First-principles data

| formula | space group | method | remark | energy of mixing from Cd3In2GeO8 and Cd3Ga2GeO8 in the Cm structure [meV/atom] |
|---|---|---|---|---|
| Cd3InGaGeO8 | Cm | DFT-r2SCAN | doubtful: it includes the strain energy of another functional's geometry | 24.17 |